## BaTi₂ZrO₆ (space group R32), P = 6 GPa
DFT (r2SCAN) results
net spin moment: 0.20 μB/atom